First-principles data

DFT (r2SCAN) predicts that Mo<sub>2</sub>V<sub>3</sub> in R-3m has a heat of formation of -0.12 eV atom⁻¹.
rSCAN predicts that Pt<sub>2</sub>CoSi<sub>3</sub> in P2<sub>1</sub>/m (remark: doubtful: it includes the strain energy of another functional's geometry) has a heat of formation of -0.50 eV atom⁻¹.
SOGGA predicts that In3BiS2SeTe3 in Imm2 (remark: doubtful: it includes the strain energy of another functional's geometry) has a heat of formation of -0.17 eV atom⁻¹.
hybrid DFT (HSE06) predicts that ScGeTaO<sub>6</sub> in P4<sub>2</sub>nm has a heat of formation of -2.74 eV atom⁻¹.
PET-OMat-S (machine-learned potential) predicts that Ni<sub>3</sub>Cs<sub>2</sub>Te<sub>4</sub> in Fmmm has a heat of formation of -0.49 eV atom⁻¹.
DFT (LDA) gives IrMn<sub>2</sub>Si in F-43m (remark: doubtful: it includes the strain energy of another functional's geometry) a heat of formation of -0.37 eV atom⁻¹.
hybrid DFT (HSE06) predicts that Ga<sub>3</sub>InIr<sub>4</sub>La<sub>2</sub> in P-4m2 has a heat of formation of -0.79 eV atom⁻¹.
DFT (PBEsol) predicts that In<sub>2</sub>Ba<sub>4</sub>O in I4<sub>1</sub>/amd has a heat of formation of -1.05 eV atom⁻¹.
DFT (LDA) gives PtCs<sub>4</sub>O<sub>4</sub> in C2/m (remark: doubtful: it includes the strain energy of another functional's geometry) a heat of formation of -1.48 eV atom⁻¹.
hybrid DFT (HSE06) gives La<sub>8</sub>As<sub>5</sub>P in I-4 a heat of formation of -1.52 eV atom⁻¹.
DFT (r2SCAN) predicts that Cu<sub>6</sub>NiCo in R3m has a heat of formation of 0.02 eV atom⁻¹.
PET-MAD-S 1.6 (machine-learned potential) predicts that TaSc<sub>4</sub>S<sub>2</sub> in Cmcm has a heat of formation of -1.00 eV atom⁻¹.
hybrid DFT (HSE06) predicts that Cu<sub>4</sub>Pt<sub>5</sub> in I4/mmm (remark: doubtful: it includes the strain energy of another functional's geometry) has a heat of formation of -0.14 eV atom⁻¹.
PET-OMat-S+D3(BJ) (machine-learned potential) predicts that Al<sub>2</sub>CuSe<sub>3</sub>I in Cm has a heat of formation of -0.69 eV atom⁻¹.
DFT (r2SCAN) gives Al<sub>4</sub>AgCuCo<sub>2</sub> in C222 a heat of formation of -0.25 eV atom⁻¹.
rev-vdW-DF2 gives ReSnS<sub>3</sub>Se in C2/m a heat of formation of -0.28 eV atom⁻¹.
optPBE-vdW gives Ta3Mo in Pmma (remark: doubtful: it includes the strain energy of another functional's geometry) a heat of formation of -0.09 eV atom⁻¹.
hybrid DFT (HSE06) predicts that NaCd2InS4 in I-42m has a heat of formation of -0.88 eV atom⁻¹.
DFT (LDA) predicts that HfPtNiZn in F-43m has a heat of formation of -0.66 eV atom⁻¹.
hybrid DFT (HSE06) gives beta-potassium borohydride a heat of formation of -0.42 eV atom⁻¹. In experiments on KBH4 (Fm-3m), the formation enthalpy is -227.4 kJ/mol (298 K).
DFT (PBEsol) predicts that Ni<sub>4</sub>CaBaGe<sub>2</sub> in P-6m2 has a heat of formation of -0.43 eV atom⁻¹.
hybrid DFT (HSE06) gives K2Cd3SnP4 in Cm (remark: doubtful: it includes the strain energy of another functional's geometry) a heat of formation of -0.33 eV atom⁻¹.
DFT (r2SCAN) gives ZrTi2V2N5 in I4/mmm a heat of formation of -1.57 eV atom⁻¹.
DFT (LDA) predicts that PbGe<sub>2</sub>Br<sub>6</sub> in C2/m (remark: doubtful: it includes the strain energy of another functional's geometry) has a heat of formation of -0.92 eV atom⁻¹.